DFT results

At the BLYP level, a (11-20)-oriented Cd4HgS2Se3 surface (R3m) (8.5 Å thin film) shows an ionization potential of 5.51 eV. At the DFT-r2SCAN level, a (11-20)-oriented Ga3AlPAs3 surface (P3m1) (9.9 Å thin film) shows a surface energy of 0.69 J/m².